Calculated properties

## Si_Hf defect near the interface between amorphous HfO2 and the amorphous In3GaZn2O8 beneath it, a-HfO2 side, 2.5 Å from interface 1, site with 8 O nearest neighbors
HISS results
remark: one site in one model; a metastable level in HSE06; involves a charge at which the stack's own anions bond to each other; the same calculation in HSE06 missed its lab check
trap energy ET − EV for the +2/+1 transition, with respect to the a-In3GaZn2O8 valence band: 1.97 eV

## structurally amorphous Ru48Al12N40, quenched from the melt
r2SCAN on PBEsol geometries results
remark: some light atoms bonded to each other; not fully relaxed; a learned potential made the glass
N(EF): 0.54 states/(eV atom)

## gallium- and antimony-doped TiO2 anatase (1 Ga and 1 Sb in place of titanium in 16 formula units), most stable configuration found, fully relaxed, Pm symmetry, ideal anatase axes, a ≤ b
DFT-LDA results
remark: the same calculation in PBEsol on the r2SCAN+rVV10 structure missed its lab check
a-axis high-frequency permittivity ε∞: 6.42
bb component of the electronic dielectric tensor: 6.36
high-frequency dielectric constant along c: 5.95

## (100) surface of β-ZrF4, reaction Zr(OH)4* → Zr vacancy + Zr(OH)4(g) at a top Zr atom (originally bonded to 6 F), cell area 1.54 nm²
rev-vdW-DF2//r2SCAN+rVV10 results
remark: not checked against measurements
etch product desorption energy: 3.50 eV

## (0001) surface of LaF3, ligand transfer F* + SiF2Cl2 → Cl* + SiF3Cl, which hands Cl to a top La atom (originally bonded to 9 F), cell area 1.33 nm²
r2SCAN+rVV10 results
zero-point vibrational energy correction to the adsorption energy before reaction: 0.04 eV

## metathesis reaction SiH2Br2 + BH3 → SiH3Br + BH2Br in the gas phase
PBE0-D3(BJ)//ωB97X-D3(BJ) results
remark: not checked against measurements
ΔH‡(298 K) relative to separated reactants on the singlet surface: 17.8 kJ/mol

## Os [P6_3/mmc], freestanding 3.01-nm-thick (11-20)-oriented thin film, decomposed using atomic-sphere projections, conduction along [0001] at 300 K, film of 22 atomic planes
r2SCAN meta-GGA results
remark: magnetic here, unlike the bulk, perhaps spuriously; functionals differ widely on its moments
layer-resolved ballistic conductance fraction (layer 7 from the top): 4.3 %
layer-resolved ballistic conductance fraction (layer 8 from the top): 4.4 %
layer-resolved ballistic conductance fraction (layer 9 from the top): 4.5 %
layer-resolved ballistic conductance fraction (layer 10 from the top): 4.4 %
layer-resolved ballistic conductance fraction (layer 11 from the top): 4.6 %

## CNH on the Al/Cu-terminated (101) facet of the θ phase of CuAl2
rev-vdW-DF2 results
net Bader charge of the adsorbate: -2.53 e
ΔWF on adsorption, 1.41 nm² per adsorbate: -0.23 eV
top harmonic vibrational frequency of the adsorbed species: 3381 cm^-1

## corundum (Al2O3), chlorine–calcium complex (Cl_O–Ca_Al), charge +2, spin 1, about C1 symmetry, nucleus: Al with 6 O at 1.78 to 2.24 Å, 2.24 Å from the atom with the most spin
HSE06 hybrid DFT results
remark: the isotropic part lacks core polarization
isotropic component of the aluminum-27 hyperfine interaction: -10.6 MHz
²⁷Al anisotropic hyperfine constant b (A∥ = a + 2b): 0.22 MHz

## fcc Cu Σ17(410)[001] STGB with a solute Ar atom, A = 0.79 nm² per solute
DFT (PBEsol) results
remark: only its sign in r2SCAN was checked against measurements
ΔW_sep per solute atom (Rice-Wang), solute at the most stable site of either fracture surface, negative for embrittlement: -3.95 eV

## fourth intermediate in the aqueous cleavage of the Si-N bond of Si(NH2)2(OH)-NHSiH3 (a cluster model of silicon nitride) by HF, 6 further explicit waters, etchant at 1 mol/L, associative path; at this point: adduct
B3LYP-D4/C-PCM results
Si-N bond distance (bond to the leaving group): 1.807 angstrom
Si–F bond distance (new bond): 1.740 angstrom
entering group–reaction centre–leaving group bond angle: 179 degrees

## α-cristobalite SiO2(101) with 4.9 single silanols per nm², band of the C-H stretch of CH3 bonded to Mo (one mode per cell) at the reacting site after the step O-MoCl4* + AlMe3 → O-MoMeCl3* + AlMe2Cl (earlier: MoCl5 binds at O-H and loses Cl as HCl), 1.6 nm² cell
rev-vdW-DF2 results
remark: not checked against measurements; the product may have lower forms
absolute IR intensity A per cell (E-field perpendicular to the surface): 0.2 km/mol

## hydroxylated monoclinic ZrO2(001), with 7.5 bridging OH per nm², after replacing 5.6 OH per nm² by Cl, removal of one surface atom as ZrCl4(g), cell area 1.07 nm²
rev-vdW-DF2//r2SCAN+rVV10 results
remark: not checked against measurements; an upper bound
E_rem, lowest value among the sites found, any ligands sourced from the surface: 3.24 eV

## TiZrPb2O6 [R3m], beryllium substituting for titanium
DD-RSH-CAM results
remark: a further charge may be stable
highest stable charge state: 0.00 e
lowest stable charge state q: -2 e

## amorphous Ga2O3, Ga atom (bonded to 3 O; to 4 O without the defect; 2.30 Å from the defect) at an O vacancy holding two H (charge +2; as one H on metal and a hydroxyl; the missing O was bonded to 3 Ga; nearest metals Ga at 1.8 Å, Ga at 1.8 Å, Ga at 2.3 Å, Ga at 2.9 Å and Ga at 3.3 Å)
r2SCAN meta-GGA results
remark: not checked against measurements; a learned potential made the glass; without the cell's charged background, about 0.2 eV higher per unit of positive charge; with the core hole its sign may differ
Ga 1s binding energy shift in the initial-state approximation, relative to the Ga mean in the pristine film: 0.79 eV
Ga 1s binding energy shift in the initial-state approximation, relative to the same atom without the defect: 1.03 eV

## heavily doped SiGe (F-43m) with 3.12% substitution of Ge by V ([V] = 7.3×10²⁰ cm⁻³), long-range-ordered alloy, regularly spaced neutral dopants, constrained to the pristine r2SCAN cell, no SO coupling
r2SCAN meta-GGA results
remark: not checked against measurements
average energy of the next-to-lowest minority-spin V d band within the conduction band, from the valence band edge: 3.10 eV
minimum of the second-lowest minority-spin V d-derived conduction-band level relative to the valence band maximum: 2.98 eV
E_top of the second-lowest minority-spin V-d resonance in the conduction band, relative to the valence-band maximum: 3.24 eV
occupation of the second-lowest resonant V d level in the conduction band, spin-minority channel: 0.0 %
localisation on V of the next-to-lowest minority-spin V d level in the conduction band: 36 %

## reaction SiCH3* + H* → CH4* + Si* on Mo/Si-terminated tetragonal MoSi2(110)
r2SCAN+rVV10//rev-vdW-DF2 results
remark: the same calculation in rev-vdW-DF2 missed its lab check
transition-state energy relative to the separately adsorbed reactants: 2.49 eV

## amorphous In-Ga-O with In:Ga = 1:5, In atom (with a share of the trapped electrons; neighbours O at 2.15, 2.17, 2.19 and 2.44 Å; H at 1.89 Å; nearest metal Ga at 2.66 Å; 1.74 Å from the defect) at an O vacancy holding one H (charge -1; as H on metal; the missing O was bonded to 1 In and 2 Ga; nearest metals Ga at 1.6 Å, In at 1.7 Å, Ga at 2.2 Å, Ga at 3.3 Å and In at 3.4 Å)
r2SCAN meta-GGA results
remark: not checked against measurements; a learned potential made the glass; metals trap two of the electrons, and in HSE06 such forms are almost never as stable as charge +1; includes a lasting rearrangement of the glass; without the cell's charged background, about 0.2 eV higher per unit of positive charge; with the core hole its sign may differ
In 1s binding energy shift in the initial-state approximation, relative to the In mean in the pristine film: -0.05 eV
In 1s binding energy shift in the initial-state approximation, relative to the same atom without the defect: -0.11 eV

## anatase TiO2 [I41/amd], Mg on Ti's site, net spin 1 μB at charge +1 and 0 μB at charge 0
HSE06 hybrid DFT results
remark: the same atoms are lower as another defect; the host itself traps this carrier about as well
(1+/0) donor level above the valence band: 0.82 eV
(1+/0) donor level below the conduction band: 2.85 eV

## fluorinated (-111) facet of m-HfO2 carrying 18.3 F per nm², one impact of a neutral 50 eV Ar atom, polar angle 0°, incoming line 1.88 Å from F (1.8 Å above top) and 1.18 Å from F (1.2 Å above top), 0 K substrate, depths below the host's highest atom, negative above it
r2SCAN molecular dynamics results
remark: one trajectory, not a mean
projectile nearest-neighbour distance after 30.8 fs: 1.55 angstrom
projectile nearest-neighbour distance after 151.4 fs: 2.57 angstrom
projectile nearest-neighbour distance after 271.1 fs: 2.96 angstrom
projectile nearest-neighbour distance after 325.1 fs: 2.91 angstrom
projectile nearest-neighbour distance after 397.1 fs: 3.35 angstrom

## one Ag adatom on monolayer WSe2 stretched biaxially by 3%
r2SCAN+rVV10 results
remark: this method missed its lab check on metal adatoms
adatom adsorption energy, E_ads = E(slab+atom) − E(slab) − E(atom): -0.734 eV

## bilayer of PtSSe (S-Pt-Se from the bottom) in AbC BaC stacking, bottom-up stacking notation, uppercase anions
rev-vdW-DF2 results
remark: not checked against measurements
valence-band maximum (VBM) vs. vacuum above the slab: -5.104 eV
CB edge position vs. top vacuum level: -4.395 eV

## BiSbTe3 [P2/m], tin substituting for tellurium, ordered alloy, site 2n, 1 × Sb + 2 × Bi at ⟨d⟩ = 3.04 Å
HSE06 hybrid DFT results
remark: a charge may not be stable; a further charge may be stable; this method missed its lab check
highest stable charge state: 2 e

## aqueous oxidation of the Ge-Ge bond of Ge(OGeH3)3-GeH3 (a cluster model of germanium under its native oxide) by HO2⁻, extra explicit H2O: 3, etchant: 1 mol/L, reaction type: multistep oxidation
ωB97M-V/C-PCM//B3LYP-D4 results
remark: this method missed its lab check; probably too high, as this functional overestimates saddles with a long O-O bond
G_rel of TS2 (Ge–O formation, Ge–Ge and O–O scission, 25 °C, zero at isolated reactants): 65.4 kJ/mol